Computed values

Zn-doped anatase TiO$_2$ with 2 Zn substituting for Ti and 2 oxygen vacancies per 8 formula units, lowest in energy of the arrangements tried, relaxed to σ$_{ij}$ = 0, P21 space group, ideal anatase frame with a ≤ b, one domain, fixed-strain response at 0 K by r2SCAN+rVV10 with PBEsol's Born charges and ε∞ (remark: this method missed its lab check; the anatase cell is probably only metastable; the anatase cell is partly reconstructed) => lowest principal static permittivity 15.1, middle principal static permittivity 19.6, highest principal static permittivity 24.0
reaction iPr-dad* → CH3CH(CH3)NCHCHNC(CH3)CH3* + H* on Al/Ni-terminated NiAl(110), iPr-dad: 1,4-diisopropyl-1,4-diazabutadiene by optB88-vdW//rev-vdW-DF2 (remark: not checked against measurements) => reaction energy (each species adsorbed separately) 0.27 eV
dissociation of adsorbed AlHF into AlH* and F* on Al-terminated Al$_3$Ti(110) by rev-vdW-DF2 (remark: this method puts whole depositions too far uphill) => reaction energy (each species adsorbed separately) 0.43 eV
amorphous 3:1:2 indium-gallium-zinc oxide, O atom (bonded to 3 In and 1 Ga; 3.95 Å from the defect) at an O vacancy holding one H (charge -1; as H on metal; the missing O was bonded to 2 In and 2 Zn; nearest metals In at 1.3 Å, In at 1.7 Å, In at 2.8 Å, Zn at 3.8 Å and Ga at 3.8 Å) by LAK on r2SCAN geometries (remark: such values missed their lab check; a learned potential made the glass; metals trap two of the electrons, and in HSE06 such forms are almost never as stable as charge +1) => quadrupole coupling C_Q of ¹⁷O -2.01 MHz
Si(111), with one H on each top Si atom, etch step (*Si)SiF3 + HF(g) + HF(g) → *SiH + HF(g) + SiF4(g) (HF breaking the last Si-Si back bond, with a second HF as the proton's relay; once the site has reacted with 2 HF), 1.15 nm² cell by transition-state theory on rev-vdW-DF2//r2SCAN+rVV10 (remark: r2SCAN+rVV10 missed its lab check on barriers) => log10 of the rate constant of crossing the barrier in s⁻¹ (from the adsorbed state, 25 °C) -14.5, log10 of the rate constant of crossing the barrier in s⁻¹ (from the adsorbed state, 250 °C) -3.2, log10 of the rate constant of crossing the barrier in s⁻¹ (from the adsorbed state, 600 °C) 2.9
Zn-doped monoclinic Hf$_{0.5}$Zr$_{0.5}$O$_2$ (P21/c) with Zn on 3.12% of cation sites and charge-compensating vacancies on 1.56% of O sites, 0 GPa, Zr$_{16}$Hf$_{15}$ZnO$_{63}$ quasirandom supercell, single configuration by r2SCAN+rVV10 (remark: not checked against measurements) => Hill bulk modulus 185 GPa, Hill shear modulus 93 GPa
H$_2$S adsorbed on Co(0001) precovered with 1 ML H in fcc hollows, undissociated, 1.19 molecules/nm² by r2SCAN+rVV10 (remark: not checked against measurements) => adsorption energy (negative if bound) -0.19 eV
gaseous NHMe⁻, singlet, anion of: methylaminyl radical by ωB97X-D3(BJ) => Hirshfeld charge on the CH3 group -0.31 e, Hirshfeld charge on the NH group -0.69 e
MoCl$_4$ adsorbed on Mo(110) already carrying 5.3 Cl adatoms per square nanometre, slab cell with a surface area of 1.12 nm² by rev-vdW-DF2 (remark: the layer rearranges into a higher form than its reference, and a lower one may exist; it may split as it lands) => net Bader charge on the adsorbate -1.20 e, work function change on adsorption 0.19 eV, highest harmonic wavenumber of the adsorbate 291 cm-1
gaseous OsF6, name: osmium hexafluoride by ωB97X-D3(BJ) => Os-F distance (center to ligand) 1.829 Å, smallest F-Os-F angle 89 degrees, largest F-Os-F angle 180 degrees
dissociation of adsorbed CH$_3$CH(CH$_3$)NC(CH$_3$)NC(CH$_2$)CH$_2$ into adsorbed CH$_3$C(CH$_3$)NC(CH$_3$)NC(CH$_2$)CH$_2$ and H on Cu(111) by r2SCAN+rVV10//rev-vdW-DF2 (remark: the same calculation in rev-vdW-DF2 missed its lab check) => activation barrier from the adsorbed reactant 1.32 eV
amorphous In-Zn oxide (In:Zn = 1:2), Zn atom (neighbours O at 1.92, 1.94, 2.06 and 2.09 Å; H at 1.94 Å; nearest metal Zn at 2.71 Å; 1.94 Å from the defect) at interstitial H (charge 0; as H on metal; nearest metals Zn at 1.8 Å, Zn at 1.8 Å, Zn at 1.9 Å, Zn at 2.8 Å and In at 3.2 Å) by DFT-r2SCAN (remark: a learned potential made the glass; the isotropic part lacks core polarization; this form is never the stable one in HSE06) => isotropic ⁶⁷Zn hyperfine coupling -17.2 MHz, principal ⁶⁷Zn hyperfine value (smallest in size) -10.6 MHz, principal ⁶⁷Zn hyperfine value (middle in size) -19.2 MHz, principal ⁶⁷Zn hyperfine value (largest in size) -21.7 MHz